Relaxed structures from a DFT study of these cases:
- tetrakis(dimethylamido)hafnium adsorbed on a full inhibitor layer of benzotriazole (bound by benzotriazole + OH* → C6H4N3* + H2O; 4.2 per nm²) on amorphous HfO2 with 6.7 OH per nm²
- the reaction Hf(NMe2)4 → HfC8H24N4(H)* (in which the surface's O-H bond parts, with what it took from the surface in brackets; Hf(NMe2)4 = tetrakis(dimethylamido)hafnium) at a full inhibitor layer of benzotriazole (bound by benzotriazole + OH* → C6H4N3* + H2O; 4.2 per nm²) on amorphous HfO2 with 6.7 OH per nm²
- the reaction [C6H4N3]* + Hf(NMe2)4 → NMe2* + [C6H4N3]Hf(NMe2)3* (Hf(NMe2)4 = tetrakis(dimethylamido)hafnium) at a full inhibitor layer of benzotriazole (bound by benzotriazole + OH* → C6H4N3* + H2O; 4.2 per nm²) on amorphous HfO2 with 6.7 OH per nm²
- the reaction O-H* + Hf(NMe2)4 → O-Hf(NMe2)3* + HNMe2 (Hf(NMe2)4 = tetrakis(dimethylamido)hafnium) at a full inhibitor layer of benzotriazole (bound by benzotriazole + OH* → C6H4N3* + H2O; 4.2 per nm²) on amorphous HfO2 with 6.7 OH per nm²
- tetrakis(dimethylamido)hafnium adsorbed on a full inhibitor layer of benzotriazole (bound by benzotriazole + OH* → C6H4N3* + H2O; 4.2 per nm²), less one molecule per cell, on amorphous HfO2 with 6.7 OH per nm²
- the reaction Hf(NMe2)4 → HfC8H24N4(H)* (in which the surface's O-H bond parts, with what it took from the surface in brackets; Hf(NMe2)4 = tetrakis(dimethylamido)hafnium) at a full inhibitor layer of benzotriazole (bound by benzotriazole + OH* → C6H4N3* + H2O; 4.2 per nm²), less one molecule per cell, on amorphous HfO2 with 6.7 OH per nm²
- the reaction [C6H4N3]* + Hf(NMe2)4 → NMe2* + [C6H4N3]Hf(NMe2)3* (Hf(NMe2)4 = tetrakis(dimethylamido)hafnium) at a full inhibitor layer of benzotriazole (bound by benzotriazole + OH* → C6H4N3* + H2O; 4.2 per nm²), less one molecule per cell, on amorphous HfO2 with 6.7 OH per nm²
- the reaction O-H* + Hf(NMe2)4 → O-Hf(NMe2)3* + HNMe2 (Hf(NMe2)4 = tetrakis(dimethylamido)hafnium) at a full inhibitor layer of benzotriazole (bound by benzotriazole + OH* → C6H4N3* + H2O; 4.2 per nm²), less one molecule per cell, on amorphous HfO2 with 6.7 OH per nm²

They can include metastable forms and reference structures, such as a clean host or a free molecule. Learned potentials proposed many of the starting structures, and made any amorphous part.

A slab (C24H26Hf28N12O59), relaxed in r2SCAN+rVV10 with the first 49 atoms held:
149
Lattice="11.0452 0 0 -0.3012 10.8186 0 0 0 32.5" pbc="T T F"
H 3.936 6.808 6
O 4.147 7.473 6.655
H 0.503 1.544 7.021
H 2.618 3.776 7.005
O 1.034 0.885 7.479
O 1.971 3.436 7.627
H 6.892 8.544 7.691
O 1.544 9.102 7.869
O 9.528 8.735 8.066
Hf 3.057 7.979 8.209
H 4.377 10.627 8.22
O 2.018 6.307 8.3
O 4.565 9.685 8.312
O 6.901 8.257 8.61
Hf -0.088 9.996 8.559
O 10.165 4.413 8.75
Hf 2.333 1.742 8.914
O 4.261 1.958 8.916
Hf 1.026 4.792 8.981
H 6.879 6.044 8.958
O 9.872 0.572 9.287
O 6.962 5.309 9.578
O 7.571 2.533 9.751
Hf 8.725 8.243 9.782
O 1.72 0.124 9.932
Hf 5.617 9.168 10.042
O 1.548 3.061 10.13
Hf 8.717 4.309 10.109
O 3.958 7.954 10.117
Hf 5.618 2.347 10.356
O 9.403 6.454 10.389
O 10.53 9.066 10.431
O 5.564 0.263 10.567
Hf 8.797 1.012 10.78
O 7.66 9.826 10.836
O 0.983 5.385 10.872
O 5.046 4.194 10.951
O 6.887 7.56 10.973
O 9.74 2.813 11.216
Hf 6.206 5.764 11.69
O 1.466 8.172 11.661
Hf 0.733 10.249 11.7
Hf -0.152 6.857 11.828
Hf 0.517 3.438 11.92
O 7.726 4.499 11.956
O 4.279 2.079 12.061
O 6.846 1.814 12.203
Hf 3.387 7.977 12.179
O 5.192 9.052 12.168
O 9.936 0.188 12.265
O 1.007 1.46 12.347
O 4.161 6.136 12.36
O 2.807 10.195 12.554
Hf 5.164 0.328 12.67
O 10.322 5.064 12.654
Hf 4.048 3.959 12.796
O 9.361 8.093 12.806
Hf 7.368 8.71 12.752
O 2.092 4.029 13.179
O 6.719 6.89 13.424
O 6.671 10.452 13.55
Hf 7.448 3.202 13.56
O 5.812 4.396 13.599
O 0.396 9.891 13.691
Hf 10.745 1.048 13.973
O 0.391 6.931 13.985
O -0.01 3.118 14.093
O 2.978 8.147 14.248
O 8.849 1.785 14.299
O 4.359 0.307 14.607
Hf 2.235 10.085 14.634
O 3.847 3.016 14.722
O 8.314 4.777 14.684
Hf 10.375 5.137 14.669
Hf 10.134 8.578 14.767
O 6.495 1.947 14.926
O 7.852 8.652 14.938
O 1.594 1.12 15.094
Hf 1.848 3.173 15.135
Hf 7.868 0.239 15.175
Hf 7.516 6.555 15.202
O 9.544 10.512 15.336
O 1.191 5.073 15.563
Hf 1.951 6.992 15.596
O 9.474 6.793 15.653
O 0.872 8.704 15.851
Hf 4.839 1.767 15.961
O 3.731 6.055 16.016
N 10.115 3.758 16.587
N 3.105 9.959 16.75
O 6.556 0.326 16.771
N 0.095 2.909 16.78
O 6.381 6.06 16.857
O 3.172 3.132 17.049
H 6.682 3.499 16.978
O 5.727 3.366 17.093
N 9.044 3.448 17.283
N 3.869 0.226 17.387
Hf 4.405 4.983 17.409
N 3.069 8.889 17.487
H 6.177 10.556 17.525
H 6.954 5.92 17.625
C 10.696 1.971 17.655
H 2.681 2.872 17.842
N 1.618 6.39 17.831
H 1.241 0.504 17.87
C 9.367 2.326 17.986
C 0.246 0.81 18.168
N 0.423 6.425 18.337
N 2.42 5.455 18.405
C 3.515 9.262 18.722
C 3.839 10.639 18.657
C 8.611 1.556 18.881
C 10.528 0.047 19.025
H 7.601 1.842 19.152
C 1.646 4.828 19.34
C 0.378 5.45 19.286
N 5.272 5.638 19.307
C 9.21 0.42 19.386
H 10.639 9.944 19.419
H 6.822 8.064 19.548
H 4.91 1.565 19.721
N 4.901 4.404 19.713
C 4.65 0.513 19.764
C 3.648 8.545 19.917
H 9.385 5.489 20.009
H 3.377 7.498 19.975
C 10.354 5.01 20.072
H 8.357 10.61 20.077
C 1.872 3.738 20.195
C 6.193 6.087 20.197
H 2.839 3.258 20.273
C 6.93 7.274 20.281
N 5.498 4.024 20.803
C 10.583 3.929 20.896
C 4.492 10.603 20.927
C 0.8 3.305 20.951
C 4.139 9.236 21.005
C 6.324 5.059 21.16
C 7.788 7.393 21.357
H 9.774 3.538 21.502
H 8.387 8.289 21.462
H 0.934 2.45 21.604
H 5.177 0.28 21.811
H 4.263 8.719 21.948
C 7.194 5.2 22.246
C 7.916 6.374 22.326
H 7.291 4.416 22.986
H 8.609 6.521 23.145

A slab (C24H26Hf28N12O59), relaxed in r2SCAN+rVV10 with the first 49 atoms held:
149
Lattice="11.0452 0 0 -0.3012 10.8186 0 0 0 32.5" pbc="T T F"
H 3.936 6.808 6
O 4.147 7.473 6.655
H 0.503 1.544 7.021
H 2.618 3.776 7.005
O 1.034 0.885 7.479
O 1.971 3.436 7.627
H 6.892 8.544 7.691
O 1.544 9.102 7.869
O 9.528 8.735 8.066
Hf 3.057 7.979 8.209
H 4.377 10.627 8.22
O 2.018 6.307 8.3
O 4.565 9.685 8.312
O 6.901 8.257 8.61
Hf -0.088 9.996 8.559
O 10.165 4.413 8.75
Hf 2.333 1.742 8.914
O 4.261 1.958 8.916
Hf 1.026 4.792 8.981
H 6.879 6.044 8.958
O 9.872 0.572 9.287
O 6.962 5.309 9.578
O 7.571 2.533 9.751
Hf 8.725 8.243 9.782
O 1.72 0.124 9.932
Hf 5.617 9.168 10.042
O 1.548 3.061 10.13
Hf 8.717 4.309 10.109
O 3.958 7.954 10.117
Hf 5.618 2.347 10.356
O 9.403 6.454 10.389
O 10.53 9.066 10.431
O 5.564 0.263 10.567
Hf 8.797 1.012 10.78
O 7.66 9.826 10.836
O 0.983 5.385 10.872
O 5.046 4.194 10.951
O 6.887 7.56 10.973
O 9.74 2.813 11.216
Hf 6.206 5.764 11.69
O 1.466 8.172 11.661
Hf 0.733 10.249 11.7
Hf -0.152 6.857 11.828
Hf 0.517 3.438 11.92
O 7.726 4.499 11.956
O 4.279 2.079 12.061
O 6.846 1.814 12.203
Hf 3.387 7.977 12.179
O 5.192 9.052 12.168
O 9.94 0.185 12.262
O 1.008 1.461 12.344
O 4.161 6.137 12.357
O 2.809 10.199 12.556
Hf 5.159 0.325 12.668
O 10.323 5.064 12.658
Hf 4.051 3.961 12.799
O 9.364 8.094 12.805
Hf 7.367 8.711 12.751
O 2.096 4.028 13.185
O 6.723 6.891 13.419
Hf 7.449 3.201 13.56
O 5.814 4.398 13.599
O 6.668 10.453 13.55
O 0.398 9.89 13.691
Hf 10.748 1.047 13.969
O 0.393 6.925 13.983
O -0.009 3.113 14.088
O 2.968 8.152 14.24
O 8.85 1.78 14.285
O 4.362 0.306 14.612
Hf 2.233 10.086 14.641
O 3.864 3.023 14.737
O 8.305 4.768 14.693
Hf 10.357 5.121 14.675
Hf 10.127 8.578 14.765
O 6.503 1.956 14.943
O 7.857 8.657 14.933
O 1.602 1.123 15.087
Hf 1.851 3.176 15.135
Hf 7.873 0.237 15.173
Hf 7.511 6.557 15.203
O 9.548 10.513 15.336
O 1.155 5.061 15.578
Hf 1.921 6.983 15.557
O 9.48 6.793 15.651
O 3.69 5.988 15.854
O 0.871 8.704 15.852
Hf 4.849 1.752 15.967
N 10.106 3.7 16.581
O 6.554 0.306 16.762
N 0.114 2.884 16.777
O 6.284 6.12 16.762
N 3.107 9.953 16.762
O 3.177 3.133 17.042
H 6.688 3.466 17.093
O 5.727 3.333 17.174
N 9.04 3.342 17.261
Hf 4.433 4.995 17.255
N 3.887 0.213 17.402
N 3.112 8.869 17.481
H 6.166 10.498 17.485
C 10.741 1.924 17.64
H 6.637 6.389 17.68
H 2.675 2.905 17.838
N 1.684 6.376 17.815
H 1.339 0.521 17.869
C 9.397 2.226 17.957
C 0.329 0.784 18.154
N 0.501 6.346 18.343
N 2.541 5.476 18.373
C 3.602 9.224 18.705
C 3.912 10.604 18.652
C 8.661 1.418 18.835
C 10.329 10.802 18.994
H 7.635 1.658 19.088
N 5.348 5.674 19.217
C 9.294 0.302 19.34
C 1.814 4.804 19.311
C 0.517 5.359 19.282
N 6.448 6.434 19.257
H -0.273 9.894 19.386
C 4.784 0.453 19.742
H 5.039 1.506 19.694
H 3.545 7.434 19.932
C 3.81 8.482 19.875
H 9.531 5.26 20.023
H 8.453 10.462 20.012
C 2.117 3.716 20.139
C 10.529 4.842 20.07
H 3.12 3.313 20.208
N 4.916 5.28 20.399
C 6.756 6.554 20.563
H 8.536 7.797 20.655
C 1.081 3.202 20.896
C 10.83 3.757 20.866
C 4.368 9.149 20.945
C 4.708 10.519 20.877
C 7.789 7.246 21.214
C 5.784 5.82 21.289
H 1.268 2.344 21.53
H 10.053 3.305 21.471
H 5.457 0.17 21.745
H 4.558 8.609 21.866
C 7.809 7.176 22.588
C 5.822 5.758 22.69
H 8.591 7.69 23.135
H 5.08 5.198 23.245
C 6.839 6.443 23.316
H 6.907 6.425 24.397

A slab (C32H50Hf29N16O59), relaxed in r2SCAN+rVV10 with the first 49 atoms held:
186
Lattice="11.0452 0 0 -0.3012 10.8186 0 0 0 35" pbc="T T F"
H 3.936 6.808 6
O 4.147 7.473 6.655
H 0.503 1.544 7.021
H 2.618 3.776 7.005
O 1.034 0.885 7.479
O 1.971 3.436 7.627
H 6.892 8.544 7.691
O 1.544 9.102 7.869
O 9.528 8.735 8.066
Hf 3.057 7.979 8.209
H 4.377 10.627 8.22
O 2.018 6.307 8.3
O 4.565 9.685 8.311
O 6.901 8.257 8.61
Hf -0.088 9.996 8.559
O 10.165 4.413 8.75
Hf 2.333 1.742 8.914
O 4.261 1.958 8.916
Hf 1.026 4.792 8.981
H 6.879 6.044 8.958
O 9.872 0.572 9.287
O 6.962 5.309 9.578
O 7.571 2.533 9.751
Hf 8.725 8.243 9.782
O 1.72 0.124 9.932
Hf 5.617 9.168 10.042
O 1.548 3.061 10.13
Hf 8.717 4.309 10.109
O 3.958 7.954 10.117
Hf 5.618 2.347 10.356
O 9.403 6.454 10.389
O 10.53 9.066 10.431
O 5.564 0.263 10.567
Hf 8.797 1.012 10.78
O 7.66 9.826 10.836
O 0.983 5.385 10.872
O 5.046 4.194 10.951
O 6.887 7.56 10.973
O 9.74 2.813 11.216
Hf 6.206 5.764 11.69
O 1.466 8.172 11.661
Hf 0.733 10.249 11.7
Hf -0.152 6.857 11.828
Hf 0.517 3.438 11.92
O 7.726 4.499 11.956
O 4.279 2.079 12.061
O 6.846 1.814 12.203
Hf 3.387 7.977 12.179
O 5.192 9.052 12.168
O 9.966 0.178 12.251
O 1.02 1.471 12.345
O 4.157 6.138 12.345
O 10.302 5.055 12.649
O 2.809 10.203 12.581
Hf 5.129 0.315 12.676
Hf 7.364 8.708 12.745
Hf 4.035 3.971 12.789
O 9.374 8.098 12.818
O 2.073 4.082 13.212
O 6.717 6.897 13.416
O 6.664 10.449 13.532
Hf 7.449 3.194 13.551
O 5.801 4.376 13.588
O 0.427 9.888 13.707
O 0.387 6.891 13.945
Hf 10.763 1.045 13.968
O -0.016 3.113 14.091
O 2.992 8.15 14.234
O 8.861 1.767 14.273
O 4.366 0.24 14.665
O 3.836 2.969 14.668
O 8.271 4.766 14.723
Hf 10.299 5.09 14.667
Hf 2.233 10.059 14.716
Hf 10.135 8.577 14.763
O 6.525 1.925 14.918
O 7.87 8.684 14.927
O 1.605 1.133 15.098
Hf 1.847 3.201 15.148
Hf 7.873 0.214 15.155
Hf 7.497 6.596 15.224
O 9.567 10.502 15.33
Hf 1.895 6.891 15.423
O 3.596 5.825 15.642
O 1.033 5.031 15.665
O 9.51 6.801 15.671
O 0.941 8.664 15.838
Hf 4.848 1.788 15.912
N 10.01 3.616 16.607
O 6.202 6.256 16.631
O 6.504 0.238 16.709
N 0.025 2.806 16.759
O 3.185 3.248 16.986
H 6.753 3.441 17.021
O 5.78 3.37 17.063
Hf 4.648 5.125 17.07
N 2.972 10.173 17.102
N 8.934 3.178 17.238
H 6.016 10.319 17.296
N 3.853 0.523 17.449
C 10.654 1.769 17.525
H 1.28 0.42 17.639
N 1.961 6.65 17.739
C 9.299 2.006 17.839
H 2.759 3.032 17.824
C 0.268 0.615 17.949
N 2.545 9.511 18.147
N 2.914 5.896 18.357
N 1.066 7.117 18.549
C 8.579 1.103 18.639
H 4.92 8.169 18.575
H 9.786 5.852 18.686
C 10.285 10.524 18.681
C 3.782 0.622 18.796
H 7.543 1.288 18.9
H 10.752 9.585 18.961
C 8.935 10.77 19.028
H 0.013 4.127 19.119
N 5.628 5.449 19.188
H 8.094 5.938 19.181
C 2.823 10.274 19.238
H 4.799 2.471 19.358
H 8.672 3.787 19.443
C 9.104 5.743 19.533
C 5.338 7.93 19.546
H 8.4 10.022 19.603
C 4.23 1.609 19.689
C 2.562 5.88 19.675
C 1.417 6.695 19.792
N 6.186 4.496 19.915
C 5.693 6.62 19.886
C 10.587 3.889 20.078
N 9.187 4.375 20.1
H 10.595 2.81 20.212
H 9.373 6.479 20.29
H 5.289 9.927 20.302
C 5.53 8.893 20.515
C 2.54 10.085 20.597
H 3.894 4.51 20.723
C 3.082 5.22 20.798
H 0.106 4.365 20.879
H 2.045 9.188 20.946
C 3.935 1.406 21.022
C 0.859 7 21.039
N 6.583 4.984 21.091
C 6.257 6.312 21.135
H 0.022 7.683 21.125
H 7.881 0.155 21.494
C 3.239 0.258 21.468
H 10.309 0.765 21.506
H 4.253 2.144 21.751
C 5.991 8.563 21.807
C 2.506 5.508 22.017
C 1.441 6.42 22.144
C 6.354 7.276 22.144
H 6.716 1.281 22.213
N 8.708 1.956 22.217
Hf 8.238 3.921 22.233
C 7.733 0.89 22.296
C 10.058 1.438 22.338
H 10.796 2.243 22.343
H 3.035 0.152 22.528
H 6.045 9.344 22.555
H 8.765 6.683 22.698
H 4.984 4.506 22.776
H 2.885 5.027 22.911
H 1.073 6.648 23.135
H 6.674 7.018 23.145
H 7.814 0.35 23.254
H 10.178 0.87 23.274
N 9.637 4.879 23.354
C 9.327 6.281 23.547
N 6.734 3.775 23.645
H 10.233 6.895 23.625
C 5.332 4.09 23.717
H 4.724 3.196 23.944
H 10.659 3.302 24.293
C 10.484 4.373 24.409
H 0.418 4.871 24.411
H 5.112 4.822 24.512
H 8.734 6.457 24.459
H 8.213 2.88 24.866
C 7.166 3.191 24.905
H 6.571 2.298 25.154
H 10.036 4.533 25.402
H 7.058 3.896 25.744

A slab (C24H26Hf28N12O59), relaxed in r2SCAN+rVV10 with the first 49 atoms held:
149
Lattice="11.0452 0 0 -0.3012 10.8186 0 0 0 32.5" pbc="T T F"
H 3.936 6.808 6
O 4.147 7.473 6.655
H 0.503 1.544 7.021
H 2.618 3.776 7.005
O 1.034 0.885 7.479
O 1.971 3.436 7.627
H 6.892 8.544 7.691
O 1.544 9.102 7.869
O 9.528 8.735 8.066
Hf 3.057 7.979 8.209
H 4.377 10.627 8.22
O 2.018 6.307 8.3
O 4.565 9.685 8.312
O 6.901 8.257 8.61
Hf -0.088 9.996 8.559
O 10.165 4.413 8.75
Hf 2.333 1.742 8.914
O 4.261 1.958 8.916
Hf 1.026 4.792 8.981
H 6.879 6.044 8.958
O 9.872 0.572 9.287
O 6.962 5.309 9.578
O 7.571 2.533 9.751
Hf 8.725 8.243 9.782
O 1.72 0.124 9.932
Hf 5.617 9.168 10.042
O 1.548 3.061 10.13
Hf 8.717 4.309 10.109
O 3.958 7.954 10.117
Hf 5.618 2.347 10.356
O 9.403 6.454 10.389
O 10.53 9.066 10.431
O 5.564 0.263 10.567
Hf 8.797 1.012 10.78
O 7.66 9.826 10.836
O 0.983 5.385 10.872
O 5.046 4.194 10.951
O 6.887 7.56 10.973
O 9.74 2.813 11.216
Hf 6.206 5.764 11.69
O 1.466 8.172 11.661
Hf 0.733 10.249 11.7
Hf -0.152 6.857 11.828
Hf 0.517 3.438 11.92
O 7.726 4.499 11.956
O 4.279 2.079 12.061
O 6.846 1.814 12.203
Hf 3.387 7.977 12.179
O 5.192 9.052 12.168
O 9.945 0.176 12.261
O 1.008 1.46 12.34
O 4.158 6.139 12.355
O 10.308 5.057 12.643
O 2.816 10.207 12.575
Hf 5.133 0.319 12.677
Hf 7.359 8.717 12.747
Hf 4.046 3.963 12.796
O 9.362 8.099 12.8
O 2.09 4.04 13.189
O 6.724 6.895 13.417
Hf 7.445 3.196 13.554
O 5.81 4.395 13.593
O 6.653 10.451 13.562
O 0.414 9.892 13.699
O 0.391 6.914 13.949
Hf 10.751 1.044 13.969
O -0.013 3.108 14.076
O 2.975 8.163 14.241
O 8.852 1.777 14.278
O 4.369 0.297 14.652
O 3.856 3.011 14.719
O 8.288 4.77 14.699
Hf 10.334 5.097 14.656
Hf 10.124 8.586 14.742
Hf 2.24 10.085 14.692
O 7.865 8.655 14.93
O 6.523 1.965 14.957
O 1.593 1.125 15.088
Hf 1.847 3.173 15.138
Hf 7.867 0.246 15.177
Hf 7.522 6.569 15.2
O 9.549 10.511 15.344
Hf 1.891 6.949 15.484
O 1.116 5.047 15.571
O 9.503 6.795 15.637
O 3.671 5.962 15.753
O 0.879 8.681 15.837
Hf 4.857 1.791 15.974
N 10.08 3.684 16.548
O 6.261 6.194 16.737
O 6.575 0.323 16.792
N 0.1 2.893 16.769
N 3.012 10.082 16.915
O 3.175 3.178 17.025
H 6.688 3.538 17.097
O 5.724 3.408 17.157
Hf 4.406 5.048 17.207
N 9.043 3.382 17.297
N 3.865 0.388 17.425
H 6.1 10.457 17.444
H 6.31 6.823 17.532
C 10.775 2.022 17.737
H 2.672 3.05 17.847
N 1.721 6.513 17.76
N 2.736 9.197 17.828
H 10.571 8.33 17.99
H 1.42 0.701 18.056
C 9.442 2.343 18.084
N 2.412 5.438 18.16
C 0.418 0.972 18.358
C 0.599 6.526 18.522
C 10.577 7.429 18.591
C 3.928 0.206 18.77
N 5.748 7.274 18.978
C 3.099 9.738 19.019
C 8.773 1.644 19.099
N 1.82 4.729 19.088
N 4.976 6.178 19.06
C 0.653 5.377 19.349
C 10.797 0.297 19.356
H 7.756 1.897 19.377
C 9.568 7.119 19.475
H 4.762 2.026 19.634
H 8.723 7.789 19.573
C 9.475 0.637 19.729
C 4.36 1.036 19.814
H -0.052 10.3 19.87
H 7.104 9.493 20.147
C 10.656 5.072 20.235
N 4.64 5.833 20.287
C 9.597 5.952 20.275
C 5.921 7.677 20.252
C 2.969 9.241 20.323
H 9.013 0.09 20.543
H 2.559 8.255 20.506
C 6.607 8.775 20.788
H 10.69 4.182 20.851
H 8.763 5.762 20.942
C 4.22 0.534 21.091
C 5.226 6.761 21.081
C 3.38 10.07 21.343
H 4.527 1.143 21.932
C 6.6 8.903 22.157
H 3.299 9.732 22.369
C 5.225 6.91 22.477
H 7.117 9.737 22.618
C 5.922 7.98 22.991
H 4.696 6.211 23.112
H 5.95 8.132 24.063

A slab (C24H26Hf28N12O59), relaxed in r2SCAN+rVV10 with the first 49 atoms held:
149
Lattice="11.0452 0 0 -0.3012 10.8186 0 0 0 32.5" pbc="T T F"
H 3.936 6.808 6
O 4.147 7.473 6.655
H 0.503 1.544 7.021
H 2.618 3.776 7.005
O 1.034 0.885 7.479
O 1.971 3.436 7.627
H 6.892 8.544 7.691
O 1.544 9.102 7.869
O 9.528 8.735 8.066
Hf 3.057 7.979 8.209
H 4.377 10.627 8.22
O 2.018 6.307 8.3
O 4.565 9.685 8.312
O 6.901 8.257 8.61
Hf -0.088 9.996 8.559
O 10.165 4.413 8.75
Hf 2.333 1.742 8.914
O 4.261 1.958 8.916
Hf 1.026 4.792 8.981
H 6.879 6.044 8.958
O 9.872 0.572 9.287
O 6.962 5.309 9.578
O 7.571 2.533 9.751
Hf 8.725 8.243 9.782
O 1.72 0.124 9.932
Hf 5.617 9.168 10.042
O 1.548 3.061 10.13
Hf 8.717 4.309 10.109
O 3.958 7.954 10.117
Hf 5.618 2.347 10.356
O 9.403 6.454 10.389
O 10.53 9.066 10.431
O 5.564 0.263 10.567
Hf 8.797 1.012 10.78
O 7.66 9.826 10.836
O 0.983 5.385 10.872
O 5.046 4.194 10.951
O 6.887 7.56 10.973
O 9.74 2.813 11.216
Hf 6.206 5.764 11.69
O 1.466 8.172 11.661
Hf 0.733 10.249 11.7
Hf -0.152 6.857 11.828
Hf 0.517 3.438 11.92
O 7.726 4.499 11.956
O 4.279 2.079 12.061
O 6.846 1.814 12.203
Hf 3.387 7.977 12.179
O 5.192 9.052 12.168
O 9.945 0.177 12.261
O 1.008 1.459 12.34
O 4.159 6.139 12.355
O 10.309 5.057 12.644
O 2.816 10.206 12.572
Hf 5.137 0.32 12.676
Hf 7.359 8.716 12.749
Hf 4.046 3.963 12.796
O 9.362 8.099 12.799
O 2.091 4.037 13.187
O 6.725 6.893 13.417
Hf 7.445 3.197 13.555
O 5.81 4.395 13.594
O 6.655 10.452 13.562
O 0.412 9.892 13.698
Hf 10.751 1.044 13.969
O 0.391 6.916 13.952
O -0.012 3.108 14.077
O 2.969 8.161 14.24
O 8.852 1.777 14.276
O 4.368 0.306 14.644
O 3.858 3.015 14.721
O 8.289 4.769 14.698
Hf 10.336 5.099 14.657
Hf 10.123 8.586 14.743
Hf 2.244 10.087 14.682
O 7.864 8.654 14.93
O 6.523 1.966 14.961
O 1.594 1.125 15.086
Hf 1.848 3.173 15.138
Hf 7.866 0.249 15.178
Hf 7.521 6.568 15.201
O 9.546 10.512 15.342
Hf 1.889 6.954 15.495
O 1.12 5.049 15.569
O 9.502 6.794 15.638
O 3.67 5.971 15.765
O 0.872 8.684 15.842
Hf 4.855 1.792 15.977
N 10.084 3.683 16.549
O 6.263 6.191 16.738
O 6.568 0.32 16.79
N 0.106 2.894 16.769
N 3.047 10.054 16.884
O 3.176 3.173 17.025
H 6.688 3.534 17.097
O 5.724 3.407 17.159
Hf 4.406 5.048 17.211
N 9.047 3.375 17.296
N 3.859 0.37 17.415
H 6.092 10.449 17.438
H 6.312 6.818 17.536
C 10.783 2.019 17.733
H 2.671 3.046 17.847
N 1.705 6.494 17.771
N 2.791 9.148 17.781
H 10.538 8.288 18.016
H 1.436 0.708 18.053
C 9.448 2.332 18.077
N 2.409 5.426 18.166
C 0.43 0.971 18.352
C 0.584 6.491 18.536
C 10.553 7.384 18.611
C 3.911 0.172 18.757
N 5.752 7.268 18.979
C 3.116 9.685 18.985
C 8.781 1.626 19.089
N 1.825 4.706 19.091
N 4.98 6.172 19.062
C 10.809 0.286 19.343
H 7.763 1.874 19.368
C 0.652 5.34 19.357
C 9.549 7.059 19.495
H 8.698 7.721 19.6
C 9.484 0.617 19.714
H 4.676 2.007 19.655
C 4.299 1.003 19.818
H -0.038 10.288 19.853
H 7.106 9.49 20.141
C 10.659 5.018 20.242
N 4.644 5.829 20.29
C 9.591 5.886 20.288
C 5.922 7.675 20.251
C 2.973 9.174 20.281
H 2.582 8.176 20.447
H 9.022 0.062 20.522
C 6.605 8.776 20.784
H 10.704 4.125 20.853
H 8.76 5.683 20.953
C 4.148 0.485 21.087
C 5.227 6.76 21.083
C 3.337 10.004 21.317
H 4.419 1.096 21.939
C 6.592 8.912 22.153
H 3.243 9.656 22.338
C 5.221 6.916 22.477
H 7.105 9.749 22.611
C 5.911 7.992 22.989
H 4.69 6.219 23.114
H 5.934 8.15 24.06
